DFT results

| formula | space group | system | method | remark | result |
|---|---|---|---|---|---|
| K2AuAgO4 | Amm2 | neutral Au vacancy, 32-atom cell | r²SCAN+D3(BJ) | doubtful: it relaxed to a cell whose proportions differ from the given one's by over 8% | calculated widest gap near the Fermi level 0.382 eV; calculated gap between filled and empty levels 0.274 eV |
| CuAg3 | R-3m, No. 166 | (10-10)-oriented surface, film thickness 8.1 Å | r2SCAN meta-GGA | - | density of states within about 0.2 eV of the Fermi level 0.290 states/eV per atom |
| CoPtCuAl5 | P4mm | (110) surface, 10.0 Å film | MACE-MPA-0 (machine-learned potential) | - | surface energy 1.2 J/m2 |
| Co8Si | I4/mmm, No. 139 | - | PBEsol+DMFT | - | largest lasting moment of a d shell in the paramagnet 0.675 μB; largest instantaneous moment of a d shell 1.575 μB; mass enhancement of the quasiparticles 2.118 |
| SnGaBa2As | P2_1/m, No. 11 | (0 1 0)-oriented surface, film thickness 6.9 Å | DFT (PBEsol) | - | surface energy 0.7 J/m2 |
| FeMnCaSi2 | I-4m2, No. 119 | - | rev-vdW-DF2 | - | density of states within about 0.4 eV of the Fermi level 0.664 states/eV per atom; spin polarisation near the Fermi level -29.98 %; largest spin moment on one atom 1.994 μB |
| ScPd2Pb | Fm-3m | (110) surface, 7.0 Å film | r2SCAN meta-GGA | - | calculated band gap 0.0 eV |
| Ti2TaHfSe8 | Cm, No. 8 | - | rVV10 | - | formation energy -1.0 eV/atom |
| HgCuAgGeTe4 | I-4, No. 82 | neutral silver vacancy (VAg), calculated in a cell of 32 atoms | PBEsol+D3(BJ) | - | calculated gap between filled and empty levels 0.000 eV |
| half-Heusler RhMnSb | - | (1 1 0)-oriented surface, film thickness 4.2 Å | PBEsol+SOC | - | density of states within about 0.2 eV of the Fermi level 0.706 states/eV per atom; largest spin moment on one atom 3.896 μB; largest orbital moment on one atom, in size 0.021 μB |
| TaAlPb2O6 | Fm-3m, No. 225 | - | DFT (PBEsol) | - | lattice constant a 7.828 Å |
| Pb5Sn7Au2Ni6 | Pm, No. 6 | - | r2SCAN meta-GGA | - | mean distance from Sn to its 4 nearest neighbours 2.726 Å; mean distance from Pb to its 4 nearest neighbours 2.767 Å |
| Ti2GeN | P63/mmc | W substituting for Ti, 1 in 16 | HSE06 hybrid DFT | - | density of states within about 0.4 eV of the Fermi level 0.432 states/eV per atom |
| GaBaSbF | P4/nmm, No. 129 | (1 0 0)-oriented surface, film thickness 9.6 Å | r²SCAN+SOC | - | surface energy 0.3 J/m2 |
| tetragonal SrTiO3 | I4/mcm | S substituting for O (6-fold site), 1 in 24 | DFT (PBEsol) | - | substitution energy 4.3 eV |
| monoclinic hafnium molybdate | C2/c, No. 15 | substitutional tungsten on the molybdenum site (WMo), substituted fraction x = 1/8 | DFT (PBEsol) | doubtful: the cell isn't fully relaxed | calculated widest gap near the Fermi level 2.960 eV; calculated gap between filled and empty levels 2.960 eV |
| Ca3BPO3 | P6_3/mmc, No. 194 | substitutional germanium on the boron site (GeB), substituted fraction x = 1/6 | DFT-LDA | doubtful: it includes the strain energy of another functional's geometry | substitution energy 4.5 eV |
| fluorite-type Sn2Pt | Fm-3m, No. 225 | substitutional gallium on the platinum site (GaPt), substituted fraction x = 1/8 | HSE06 hybrid DFT | doubtful | substitution energy 2.6 eV |
| α-PbCl2-type manganese(II) fluoride | - | neutral manganese vacancy (VMn), 24-atom supercell, Mn-rich conditions | r2SCAN meta-GGA | not the ground state; doubtful | formation energy 4.1 eV |
| β-uranium disilicide | P6/mmm, No. 191 | (11-20)-oriented surface, film thickness 6.0 Å | r2SCAN meta-GGA | doubtful: it includes the strain energy of another functional's geometry | surface energy 1.1 J/m2 |
| Nb2PtS4Se2 | C2/m, No. 12 | 2D slab, 1 layer thick | r²SCAN+D3(BJ) | - | work function 5.4 eV |
| SnAl3V12 | Pmmm, No. 47 | - | DFT-LDA | - | density of states within about 0.4 eV of the Fermi level 1.348 states/eV per atom |
| H3OBr | - | 2D slab | r²SCAN+D3(BJ)-ATM | doubtful | ionization energy 8.1 eV |
| Al6Cu3Ag | P3m1, No. 156 | substitutional palladium on the copper site (PdCu) (site 1 of 3), substituted fraction x = 1/12 | r2SCAN meta-GGA | doubtful | substitution energy -1.7 eV |